BrErSe (Pmmn, orthorhombic)
functional: rVV10
remark: not the ground state
V/N: 31 Å3/atom

Ti3Au2In (P4/mmm)
functional: HSE06
calculated electronic band gap: 0.0 eV

Hg2Mg2SSe3 (Pm, monoclinic)
functional: HSE06
lattice parameter along the a axis: 5.992 angstrom
b: 4.257 angstrom
cell parameter along the c axis: 8.442 angstrom
density: 5.542 g cm⁻³
average nearest-neighbor distance: 2.541 angstrom
cell angle beta (conventional cell): 90.10 degrees

SeSn3Te5 (P3m1, trigonal)
functional: HSE06+D3(BJ)
remark: doubtful: it includes the strain energy of another functional's geometry
enthalpy of formation: -0.1 eV per atom